Calculated properties

Compound, Symmetry, Theory, Remark, Highest zone-center phonon [cm-1]
CuPdN2, I-42d, PET-OMat-S (machine-learned potential), without LO-TO splitting, 454
La2YAlO6, I4/m, MACE-MPA-0 (machine-learned potential), without LO-TO splitting, 707
La3NiGa5, P-62m, PET-OMat-S (machine-learned potential), without LO-TO splitting, 158
Hg2Mg3SSe4, R3m, PET-MAD-S 1.6 (machine-learned potential), without LO-TO splitting, 361